DFT results

| Compound | Space group | Case | Theory | Remark | Result |
|---|---|---|---|---|---|
| reaction Ir(MeCp)(cod)* + O* → Ir(cod)* + cyclo[C(CH3)(O)CHCHCHCH]* on Ir(211) | - | cod: 1,5-cyclooctadiene | harmonic transition-state theory on rev-vdW-DF2 | this method missed its lab check on barriers; an adsorbate's ring lies on the surface, and has nearly left its metal; the saddle is only one stage's, and another may be higher; a much lower path may exist; DFT didn't follow the whole path | log10 of the forward rate constant in s⁻¹ at 200 °C, per site at unit coverages -18.0; log10 of the forward rate constant in s⁻¹ at 300 °C, per site at unit coverages -12.6; log10 of the forward rate constant in s⁻¹ at 400 °C, per site at unit coverages -8.9 |
| NiSi<sub>2</sub> | Fm-3m | vanadium substitutional on Ni | RPBE on r2SCAN geometries | - | V site moment, m(V) 0.84 μB |
| HfO<sub>2</sub>(-111) (monoclinic, hydroxylated, 2.3 terminal OH nm⁻² + 2.3 bridging OH nm⁻²) | - | surface O atom (bonded to 2 Hf, and to S of the adsorbate; accepting an H bond from O; 0.5 Å below the adsorbate-free surface's top heavy atom) beside reacted SF4 (split into F3S (on O) and F (on Hf)), areal coverage of 0.76 per square nanometer | r2SCAN+rVV10 | other products may be lower | length of the shortest oxygen–hafnium bond 2.18 angstrom; maximum bond distance r<sub>max</sub>(O–Hf) 2.31 angstrom; surface–adsorbate O–S bond length 1.73 angstrom; H-to-acceptor distance in the hydrogen bond received from oxygen 1.80 angstrom |
| Si3H8 adsorbed on Si-terminated C54-TiSi2(111) precovered with 15.4 F per nm² | - | 1.36 nm² cell | r2SCAN+rVV10//rev-vdW-DF2 | the same calculation in rev-vdW-DF2 missed its lab check on clean surfaces; the surface itself rearranges; the layer rearranges into a lower form than its reference; an adsorbed state may be short-lived; it may split as it lands; the layer has a lower arrangement that the search missed; may include a further rebuilding of the surface | ΔE<sub>ads</sub> (negative for stable adsorption) -0.32 eV |